Simulation summary

According to r²SCAN+SOC, Ba2CaTc2N6 (C2/m) has a r2SCAN+SOC band gap of 1.82 eV.

According to r²SCAN+SOC, SrCuScSe3 (Pnma, No. 62) has a r2SCAN+SOC band gap of 0.80 eV.

At the r²SCAN+SOC level, Ba2ZnTeSe5 (Cmc2_1, No. 36) shows a r2SCAN+SOC band gap of 0.36 eV.

At the r²SCAN+SOC level, InB5O8(OH)2 (C2, No. 5) shows a r2SCAN+SOC band gap of 5.39 eV.

At the r²SCAN+SOC level, Cs3BiPa2O9 (P-3m1, No. 164) shows a r2SCAN+SOC band gap of 1.38 eV.

At the r²SCAN+SOC level, CaBeF4 (I41/amd) shows a r2SCAN+SOC band gap of 8.95 eV.

According to r²SCAN+SOC, SrO2 (strontium peroxide) (C2/c, No. 15) has a r2SCAN+SOC band gap of 3.63 eV.

Experiment gives GeO2 (P3121) a band gap of 6.6 eV (hexagonal, quartz type). According to r²SCAN+SOC, quartz-type germanium dioxide has a r2SCAN+SOC band gap of 4.22 eV.

At the r²SCAN+SOC level, CaAs2S4 (P1, No. 1) shows a r2SCAN+SOC band gap of 1.44 eV.

At the r²SCAN+SOC level, Sr5Zr3F22 (P2_12_12, No. 18) shows a r2SCAN+SOC band gap of 6.26 eV.

According to r²SCAN+SOC, Ca2VN3 (Cmc2_1, No. 36) has a r2SCAN+SOC band gap of 2.10 eV.

At the r²SCAN+SOC level, NaBaInSe3 (Cmcm, No. 63) shows a r2SCAN+SOC band gap of 1.47 eV.

At the r²SCAN+SOC level, Li2SiSe3 (Cmc2_1, No. 36) shows a r2SCAN+SOC band gap of 2.72 eV.

According to r²SCAN+SOC, CsC2AsH6Se2 (C2/c, No. 15) has a r2SCAN+SOC band gap of 2.72 eV.

According to r²SCAN+SOC, PtIrI6Br (P312) has a r2SCAN+SOC band gap of 0.57 eV.

According to r²SCAN+SOC, BSeF (P3m1) has a r2SCAN+SOC band gap of 3.35 eV.

Experimentally, In2Se3 (α) has a band gap of 1.2 eV. At the r²SCAN+SOC level, In2Se3 (indium(III) selenide) (Imm2, No. 44) shows a r2SCAN+SOC band gap of 0.67 eV.

At the r²SCAN+SOC level, Sr2AlO3F (P4/nmm, No. 129) shows a r2SCAN+SOC band gap of 4.07 eV.

According to r²SCAN+SOC, Cs4SrF6 (R-3c, No. 167) has a r2SCAN+SOC band gap of 6.41 eV.

At the r²SCAN+SOC level, K3TaTe2S2 (Fmm2, No. 42) shows a r2SCAN+SOC band gap of 1.86 eV.

At the r²SCAN+SOC level, C7H6AgF3N4O3S (P2_1, No. 4) shows a r2SCAN+SOC band gap of 3.84 eV.

According to r²SCAN+SOC, CdCl2-type nickel dioxide has a r2SCAN+SOC band gap of 1.48 eV.

According to r²SCAN+SOC, RaPtPoO6 (P312, No. 149) has a r2SCAN+SOC band gap of 1.18 eV.

According to r²SCAN+SOC, KLaTiS4 (P2_1/m, No. 11) has a r2SCAN+SOC band gap of 2.43 eV.

According to r²SCAN+SOC, K4BeO3 (P-1, No. 2) has a r2SCAN+SOC band gap of 2.57 eV.

At the r²SCAN+SOC level, ordered Sr0.5Ca0.5Te (P6_3/mmc, No. 194) shows a r2SCAN+SOC band gap of 1.68 eV.

According to r²SCAN+SOC, ordered ZrTe0.5Se1.5 (C2/m, No. 12) has a r2SCAN+SOC band gap of 0.00 eV.

According to r²SCAN+SOC, CuBeAsO4 (I-4) has a r2SCAN+SOC band gap of 0.51 eV.

At the r²SCAN+SOC level, RbScGeBr6 (P312, No. 149) shows a r2SCAN+SOC band gap of 2.89 eV.

According to r²SCAN+SOC, Cs3AcV2S8 (P-3m1, No. 164) has a r2SCAN+SOC band gap of 1.59 eV.

According to r²SCAN+SOC, CsZn2SbBr8 (R-3, No. 148) has a r2SCAN+SOC band gap of 2.71 eV.

At the r²SCAN+SOC level, C40H32N2O4 (P-1) shows a r2SCAN+SOC band gap of 3.99 eV.